First-principles data

Task: estimate the DFT (PBE) result for rhombohedral ordered Si$_{0.5}$Sn$_{0.5}$ (space group R$\bar{3}$m).
Answer: volumetric mass density 4.391 g/cc, average nearest-neighbor distance ⟨d$_{NN}$⟩ 2.573 angstrom, length of lattice vector a 4.232 angstrom, lattice parameter c 21.48 angstrom and average distance from the Sn site to its 4 nearest neighbors 2.722 angstrom

Q: What does DFT (PBEsol) give for tetragonal Au$_{3}$In$_{3}$N$_{2}$Sb$_{2}$ (space group P4mm)?
A: The volumetric mass density is 9.958 g/cc, the average nearest-neighbor distance ⟨d$_{NN}$⟩ is 2.381 angstrom, the length of lattice vector a is 4.303 angstrom, the lattice parameter c is 10.87 angstrom and the average Sb-site bond length (first coordination sphere) is 3.367 angstrom.

Task: estimate the DFT (PBE) result for tetragonal erbium vanadate (space group I$\bar{4}$m2).
Answer: volumetric mass density 5.760 g/cc, average nearest-neighbor distance ⟨d$_{NN}$⟩ 1.926 angstrom, length of lattice vector a 3.898 angstrom, lattice parameter c 10.71 angstrom and average distance from the V site to its 6 nearest neighbors 1.919 angstrom

Task: estimate the DFT (PBEsol) result for Hg2Be5S6Te (space group R3m).
Answer: volumetric mass density 5.014 g/cc, average nearest-neighbor distance ⟨d$_{NN}$⟩ 2.188 angstrom, length of lattice vector a 3.668 angstrom, lattice parameter c 65.32 angstrom and average distance from the Be site to its 4 nearest neighbors 2.211 angstrom

Task: estimate the DFT (PBE) result for tetragonal ordered Hf$_{0.75}$Ti$_{0.25}$O$_{2}$ (space group I$\bar{4}$2m).
Answer: volumetric mass density 8.907 g/cc, average nearest-neighbor distance ⟨d$_{NN}$⟩ 1.981 angstrom, length of lattice vector a 5.034 angstrom, lattice parameter c 10.47 angstrom and average distance from the Ti site to its 4 nearest neighbors 1.863 angstrom

Task: estimate the PBE+D3(BJ) result for trigonal ordered HgGaSe$_{1.5}$Te$_{0.5}$ (space group P3m1).
Answer: volumetric mass density 7.383 g/cc, average nearest-neighbor distance ⟨d$_{NN}$⟩ 2.595 angstrom, length of lattice vector a 3.779 angstrom, lattice parameter c 16.46 angstrom and average distance from the Hg site to its 4 nearest neighbors 2.803 angstrom

Task: estimate the DFT (PBEsol) result for rutile TaO2 (space group P42/mnm).
Answer: volumetric mass density 10.09 g/cc, average nearest-neighbor distance ⟨d$_{NN}$⟩ 2.008 angstrom, length of lattice vector a 4.955 angstrom, lattice parameter c 2.854 angstrom and average distance from the Ta site to its 6 nearest neighbors 2.047 angstrom
In the lab, TaO2 (P42/mnm) shows a density of 10 g/cm³ (tetragonal, 298 K) and a = 4.709, c = 3.065 Å (tetragonal).

Task: estimate the DFT (PBEsol) result for trigonal ordered Mg$_{0.125}$Hg$_{0.125}$Zn$_{0.75}$S (space group P3m1).
Answer: volumetric mass density 4.458 g/cc, average nearest-neighbor distance ⟨d$_{NN}$⟩ 2.344 angstrom, length of lattice vector a 3.846 angstrom, lattice parameter c 25.41 angstrom and average distance from the Mg site to its 4 nearest neighbors 2.406 angstrom